First-principles data

Crystal & Symmetry & Case & Functional & Remark & Result \\
\hline
Sr2IrPt3Ge4 & P-4m2 & neutral Sr interstitial, 30-atom cell, from the pure elements & r2SCAN & - & ΔEf 4.18 eV \\
double perovskite TaAlSr2O6 & Fm-3m & Fe_Ta center, 1 out of 4 & r2SCAN+rVV10 & - & ΔE_sub 7.55 eV \\
Al2Ga3P4Sb(010) surface & Imm2 & slab thickness = 4.0 Å & MVS & - & IP 5.20 eV \\
RhMn3N & P-4m2 & - & HSE06 & - & maximum spin magnetic moment on a single atom 3.671 μB \\
L10 NiFe & P4/mmm & In substituting for Fe, 1 in 16 & r2SCAN & - & ΔE_sub 0.78 eV \\
Ca2LaSbO6 & P21/c & (001) surface, 12.3 Å film & PBEsol+D3 & doubtful: the cells may differ in a second way, such as a distortion that only some of them made, so their differences needn't come from the stated change & IP 3.91 eV \\
SnHgNa2Se4 & I-4 & - & TM & doubtful: it includes the strain energy of another functional's geometry & ΔHf -0.62 eV per atom \\
HfZrVS6 & R3 & sheet, 2 layers & PBEsol+SOC & - & work function 5.94 eV \\
CoRuTa2Si2 & R-3m & V_Si[0] center, supercell size: 24 atoms, reference: pure elements & PBEsol & - & ΔEf 2.01 eV \\
Mn2ZnC & R-3m & Ge substituting for C, 1 in 7 & HSE06 & - & electronic density of states near the Fermi level (within about 0.4 eV) 0.331 states/eV per atom; spin polarisation of the electronic states near the Fermi level -12.45 %; maximum spin magnetic moment on a single atom 3.387 μB \\
Mg3RhAl3Si2 & P-62m & - & optB88-vdW & doubtful: it includes the strain energy of another functional's geometry & ΔHf -0.26 eV per atom \\
Pt3Pd2Fe4 & Fmm2 & - & HSE06 & doubtful: the cells may differ in a second way, such as a distortion that only some of them made, so their differences needn't come from the stated change & magnetization M 1.72 Bohr magnetons per atom \\